First-principles data

orthorhombic Ba3Pd4Al4 (Immm)
functional: DFT (r2SCAN)
ΔHf: -0.60 eV/atom

rhombohedral Sr3IrO6 (R-3)
functional: r2SCAN shifted to the HSE06 gap
theoretical E_onset − Eg: 0.11 eV
direct-transition absorption onset at α = 10 × 10⁴ cm⁻¹: 2.42 eV
direct absorption coefficient at 589 nm: 0.00 per μm
ideal solar cell efficiency for a 0.5 μm thick absorber with direct absorption only: 15.7 %

monoclinic La4SnSiTe2 (P2/m)
functional: r2SCAN+rVV10
Te 5p orbital occupancy per atom: 4.5
occupied Te 5p band centre relative to EF: -3.04 eV

monoclinic Zr2Ti3Nb2 (C2/m)
functional: DFT (r2SCAN)
ΔHf: 0.11 eV/atom